{"formula": "intermetallic RuAl", "sg": "#221", "case": "freestanding 0.43-nm-thick (111)-oriented thin film, 5 atomic layers thick, Al-terminated top and bottom, current in the [1-21] direction at 300 K", "xc": "PBEsol on rescaled r2SCAN geometries", "remark": "not checked against measurements; functionals differ widely on its moments", "bulk-normalized conductivity (CRTA, same τ as bulk)": 0.308}
{"formula": "vanadium silicide VSi2", "sg": "#180", "case": "freestanding 0.21-nm-thick (0001)-oriented thin film, 1 atom thick, at 300 K, current in the [11-20] direction", "xc": "RPBE on rescaled r2SCAN geometries", "remark": "not checked against measurements", "bulk-normalized conductivity (CRTA, same τ as bulk)": 11.2}